[PBE+U] AgMnHf2F11 (space group #12): net moment = 0.33 μB per atom
[MS2] ZrHfCN (space group #160): calculated band gap = 0.00 eV